Simulation summary

DFT-PBEsol gives Pt substituting for Mg in ilmenite-type MgGeO3 in R-3 (1 in 8) an E_onset (α = 10 μm⁻¹) of 3.788 eV, an optical reflectivity at a wavelength of 589 nm of 13.04 %, a 589 nm refractive index of 2.130, an imaginary part of the refractive index at 589 nm of 0.030, a 193 nm refractive index of 2.157 and an imaginary part of the refractive index at 193 nm of 0.554. r2SCAN+rVV10 predicts that the (110) surface of CoPt2Ni in Pmm2 (4.3 Å film) has a DOS near EF (about ±0.2 eV) of 0.972 states/eV per atom, a spin polarization ratio near the Fermi energy of -60.45 % and a maximum atom-resolved spin moment of 2.298 Bohr magnetons. BLYP predicts that a cadmium substitutional on magnesium (Cd_Mg) in Mg2AuAg in P4/mmm, no. 123 (1 in 16) has a DOS near EF (about ±0.4 eV) of 0.276 states/eV per atom. DFT-PBEsol gives a (010) film of TaW3 (about 9 Å thick ({110} on the underlying cubic axes)) a DOS near EF (about ±0.2 eV) of 0.667 states/eV per atom. DFT-r2SCAN predicts that a neutral magnesium vacancy (V_Mg) (site 2 of 4) in Mg6ZnGa in Amm2, no. 38 (32-atom cell) has a DOS near EF (about ±0.4 eV) of 0.327 states/eV per atom. DFT-r2SCAN gives YRuCo2Ga4 in R-3m, no. 166 a lattice constant a of 4.050 angstrom and a lattice constant c of 25.87 angstrom. DFT-HSE06 predicts that a Zr2S(11-20) slab in P-3m1, no. 164 (14.1 Å film) has a calculated bandgap of 0.00 eV. DFT-PBEsol predicts that an indium substitutional on gallium (In_Ga) (2-fold site) in FeGa5 in I4/mcm, no. 140 (1 in 20) has a lattice constant a of 6.269 angstrom, a lattice constant c of 9.650 angstrom and an average distance from the dopant site to its 2 nearest neighbors of 2.510 angstrom. MS1 predicts that a Sc4Au3Sn(10-10) slab in R-3m, no. 166 (6.9 Å film) has a work function of 3.47 eV. DFT-PBEsol predicts that a RhIn2(311) slab in Fm-3m, no. 225 (11.4 Å film) has a γ_surf of 1.32 J m-2. PET-OMAD-S (machine-learned potential) predicts that SbTeSe in C2/m, no. 12 has a formation energy per atom of -0.13 eV per atom. r2SCAN+D3(BJ)-ATM predicts that a sulfur substitutional on oxygen (S_O) (next to 1 Al) in Ca3Al2O6 in I4/mmm, no. 139 (1 in 30) has a calculated width of the largest electronic gap close to EF of 3.271 eV and a calculated E_gap (HOMO-LUMO) of 3.271 eV. N12 predicts that a RbNa4I5(110) slab in C2/m, no. 12 (8.8 Å film) has an electron affinity (EA) of 2.17 eV. DFT-r2SCAN predicts that a ZrVGe(001) slab in I4/mmm, no. 139 (21.6 Å film) has a work function of 2.92 eV. MACE-MPA-0 (machine-learned potential) gives the (101) surface of SrRuGa in P4/nmm (7.5 Å film) a γ_surf of 0.89 J m-2. DFT-PBEsol gives a phosphorus substitutional on tellurium (P_Te) (next to 3 Ge and 3 Te) in GeSb2Te4 in R-3m, no. 166 (1 in 16) a DOS near EF (about ±0.4 eV) of 0.466 states/eV per atom.